{"compound": "Ca3LaSn12", "space_group": "No. 123", "system": "neutral lanthanum on the calcium site (La_{Ca}) (site 1 of 2), 32-atom simulation cell", "method": "r2SCAN+SOC", "DOS near E_F (about ±0.4 eV) [states/eV per atom]": 0.447}
{"compound": "Fr2CdTe2", "space_group": "No. 72", "method": "r2SCAN+rVV10", "computed largest eigenvalue gap in the neighborhood of the Fermi level [eV]": 2.004, "computed gap between the highest occupied and lowest unoccupied levels [eV]": 2.004}
{"compound": "LaCuAuGe2", "space_group": "No. 119", "system": "(100) surface plane, slab thickness = 10.7 Å", "method": "HSE06", "electron work function [eV]": 3.99}
{"compound": "Zr2AlC", "space_group": "R-3m", "system": "(11-20) surface, 9.9 Å film", "method": "PBEsol", "surface energy [J/m²]": 2.30}
{"compound": "BaW2O6", "space_group": "No. 12", "method": "HSEsol", "computed band gap [eV]": 2.38}
{"compound": "La3AgO6", "space_group": "No. 10", "system": "(110) surface plane, slab thickness = 6.4 Å", "method": "HSEsol", "computed band gap [eV]": 2.75}
{"compound": "ordered GeS0.25Te0.75", "space_group": "No. 8", "system": "neutral interstitial oxygen atom (O_{i}), 32-atom cell, chemical potentials of the pure elements", "method": "HSE06", "defect formation enthalpy ΔH_f [eV]": -0.51}
{"compound": "AgCu2", "space_group": "No. 139", "system": "(110) surface plane, slab thickness = 9.6 Å", "method": "PBEsol", "surface energy [J/m²]": 1.42}